First-principles data

1. Y3N2 [R-3m], (11-20) surface, 5.2 Å film: DFT-PBEsol surface energy γ 1.61 J/m²
2. Ca3Ag6SnSi5 [Fmm2]: PET-MAD-S 1.6 (machine-learned potential) transverse acoustic velocity v_T in polycrystalline form 2.463 km/s, Debye temperature derived from elastic moduli 302.0 K
3. PtS6Ta2 [No. 12], antimony at the sulfur position (site 2 of 3), 1 in every 18 substituted: DFT-r2SCAN (remark: doubtful: it includes the strain energy of another functional's geometry) substitutional energy 2.01 eV
4. As4BiLa5 [No. 139], (110) surface plane, slab thickness = 12.4 Å: r2SCAN+SOC E_vac − E_F 3.62 eV
5. CaNi4AsP2 [P4/mmm]: PBEsol+DMFT largest paramagnetic-state d-shell local moment at long times 0.073 μB, maximum equal-time d-shell moment 0.980 μB
6. CoGaGeRu [No. 216], silicon at the gallium position, 1 in every 8 substituted: DFT-r2SCAN electronic density of states near the Fermi level (within about 0.4 eV) 0.528 states/eV per atom
7. Cd2MgSTe2 [No. 8], (010) surface plane, slab thickness = 6.6 Å: r2SCAN+D3(BJ)-ATM E_vac − E_VBM 5.86 eV
8. Au10BaCa [No. 47], neutral oxygen interstitial defect, 24-atom host supercell: DFT-HSE06 electronic density of states near the Fermi level (within about 0.4 eV) 0.244 states/eV per atom
9. chalcopyrite magnesium silicon phosphide [No. 122], rhodium at the silicon position, 1 in every 10 substituted: DD-RSH-CAM calculated maximum bandgap in the neighbourhood of the Fermi energy 0.577 eV, calculated energy of the lowest unoccupied state relative to the highest occupied state 0.000 eV, net spin magnetic moment per cell 1 μB, maximum local spin moment 0.447 μB; vs experimental value: undoped MgSiP2 (chalcopyrite, I-42d): band gap = 2.03 eV
10. AlAuLu [No. 157], hafnium at the lutetium position, 1 in every 9 substituted: DFT (LDA) electronic density of states near the Fermi level (within about 0.4 eV) 0.482 states/eV per atom
11. Na5PuO6 [C2/m], neutral Pu-on-Na antisite (site 2 of 3), 36-atom cell: DD-r2SCANH calculated maximum bandgap in the neighbourhood of the Fermi energy 3.680 eV, calculated energy of the lowest unoccupied state relative to the highest occupied state 3.680 eV, net spin magnetic moment per cell 10 μB, maximum local spin moment 2.911 μB
12. C3GeSi4 [No. 26], neutral germanium antisite on the silicon site (next to 2 C), 32-atom cell, chemical potentials of the pure elements: SevenNet-0+D3(BJ) (machine-learned potential) formation energy 0.39 eV
13. HfMg3N6Ti2 [No. 12], (010) surface plane, slab thickness = 9.2 Å: optB88-vdW E_vac − E_CBM 3.31 eV
14. AlGa2N2P [No. 186], neutral missing nitrogen atom (next to 1 Al and 3 Ga), 36-atom host supercell: MS0 electronic density of states near the Fermi level (within about 0.4 eV) 0.113 states/eV per atom
15. InSc2Zr [No. 139]: DFT-PBEsol (remark: without LO-TO splitting) highest-frequency Γ mode without LO–TO splitting 236 cm^-1
16. AgCs2CuO4 [No. 38], neutral missing cesium atom (6-fold site), 32-atom cell, chemical potentials of the pure elements: MACE-MPA-0 (machine-learned potential) formation energy 2.99 eV